Compound; Case; measured; Method; Remark; Result
gaseous NbCl2⁻; triplet, anion of: niobium dichloride; -; r²SCAN-D4//ωB97X-D3(BJ); a ground state's spin is unsure; quintet-state electronic energy with respect to the triplet state -0.48 eV
slab model of the orthorhombic Pca21 ZrO2 (010) surface (free-standing, 6 cation layers); polar axis: c, biaxial strain: +3%, adsorbates: none; -; one-shot HSE06 on r²SCAN+rVV10 orbitals and geometries; not checked against measurements; total energy of the uncleaved crystal at matching strain relative to that of undeformed monoclinic bulk (space group P21/c) 130.9 meV per cation
hydroxylated (0001) surface of α-Al2O3 with a bridging OH density of 15.3 nm⁻²; "surface Al atom (bonded to 5 O, and to F of the adsorbate; 1.3 Å below the adsorbate-free surface's top heavy atom; one of 2 alike) beside reacted SnF4 (split into F3HOSn (with OH from the slab, on O) and F (on Al)), adsorbed at an areal density of 0.73/nm²"; -; PBEsol ΔSCF on r²SCAN+rVV10 geometries; "its lab check passed, but had no case like this; other products may be lower"; Al 2p3/2 chemical shift referenced to the substrate's own Al 2p3/2 line 0.42 eV
non-crystalline In–Ga–Zn oxide with [In]:[Ga]:[Zn] = 4:2:3; "Ga atom (bonded to 5 O; 3.56 Å from the defect) at an O vacancy holding two H (charge 0; as two H on metals; the missing O was bonded to 4 In; nearest metals In at 2.1 Å, In at 2.2 Å, In at 2.6 Å, In at 2.6 Å and In at 3.3 Å)"; -; LAK on r²SCAN geometries; "such values missed their lab check; a learned potential made the glass"; ⁷¹Ga C_Q 15.9 MHz
D022 Al3Ti; -; formation enthalpy -145.6 kJ/mol (300 K); RPA@PBEsol//rev-vdW-DF2; not checked against measurements; heat of formation -0.41 eV atom⁻¹
O vacancy near the interface of amorphous HfO2 on monolayer WSe2; depth 3.5 Å in a-HfO2 from interface 2, 4-fold Hf-coordinated site, EF = EV(1L-WSe2), O2 molecule as reference; -; HSE06+D3(BJ); "one site in one model; not converged with the cell's size; not checked against measurements"; formation energy, charge state +1 4.46 eV
HCN adsorbate on Cu(111); -; -; rev-vdW-DF2; -; "ΔE_ZPE upon adsorption 0.03 eV; net atoms-in-molecules (AIM) charge of the adsorbate -0.04 e; ΔΦ upon adsorption (1 adsorbate per 0.9 nm²) -1.46 eV; highest harmonic vibrational frequency of the adsorbate 3351 cm⁻¹"
gas-phase dissociative electron attachment e⁻ + MoMe5 → MoMe4 + CH3⁻; -; -; ωB97M-V//ωB97X-D3(BJ); not checked against measurements; 0 K thermochemical limit for the reaction 1.17 eV
a parallel bilayer of PtS2 with its upper layer shifted 7/12 of the cell's long diagonal from AbC CaB stacking; sites lettered from the bottom, anions in capitals, AbC AbC is at 1/3; -; r²SCAN+rVV10; not checked against measurements; "stacking energy relative to AbC AbC 28.16 meV per unit cell; distance from the top atomic plane of the lower layer to the bottom atomic plane of the upper layer 3.103 angstrom"
GeO2 film on the Ge(110) substrate; "Ge atom (bonded to 4 O at 1.72 to 1.75 Å; 5.6 Å into the amorphous GeO2 from the interface) in a stack"; -; r²SCAN ΔSCF on HSE06 geometries; "atoms' shifts narrowly missed their lab check; one small model of the interface; includes this model's interface dipole"; Ge 2p core-level shift with respect to the mean binding energy in the germanium interior 2.17 eV
MoH2Cp adsorbed on Mo/N-terminated β-Mo2N(001); -; -; r²SCAN+rVV10//rev-vdW-DF2; the same calculation in rev-vdW-DF2 missed its lab check; formation energy w.r.t. Mo(s) + CH4(g) + H2(g) 4.10 eV
the gas-phase dissociation Ge(OH)3 → Ge(OH)2 + OH; -; -; ωB97M-V//ωB97X-D3(BJ); not checked against measurements; bond dissociation energy (BDE) at 0 K 1.99 eV